First-principles data

With r2SCAN meta-GGA, we obtain for a (012) slab of MnP-type NiSi (Pnma) (ISPIN = 1) a vacuum work function of 4.7 eV. When NiSi (Pnma) is measured, the work function is 4.7 eV. Calculations on a (111) slab of AlPd₆Nb (P4/mmm) with r2SCAN meta-GGA yield a vacuum work function of 4.6 eV. Calculations on a (01-12) slab of μ-Fe₇W₆ with r2SCAN meta-GGA yield a vacuum work function of 4.5 eV. With r2SCAN meta-GGA, we obtain for a (201) slab of fct PtFe a vacuum work function of 4.5 eV. With r2SCAN meta-GGA, we obtain for a (103) slab of Al₄Tb (Imma) a vacuum work function of 4.2 eV. Calculations on a (101) slab of WErC₂ (Pnma) with r2SCAN meta-GGA yield a vacuum work function of 2.8 eV. Calculations on a (130) slab of Co₃CaSi₂ (Imma) with r2SCAN meta-GGA yield a vacuum work function of 3.8 eV. Calculations on a (110) slab of Y₈C₃O₂ (C2/m) with r2SCAN meta-GGA yield a vacuum work function of 3.1 eV. Calculations on a (131) slab of Ti₆N₅ (C2/m) with r2SCAN meta-GGA yield a vacuum work function of 2.9 eV. Calculations on the (110) surface of Zr4CN (Imma) with r2SCAN meta-GGA yield a vacuum work function of 3.5 eV. Calculations on a (001) slab of Al₂Ba₅Si₂ (Immm) with r2SCAN meta-GGA yield a vacuum work function of 2.3 eV. With r2SCAN meta-GGA, we obtain for a (11-20) slab of Mo₆YSe₈ (R-3) a vacuum work function of 5.2 eV.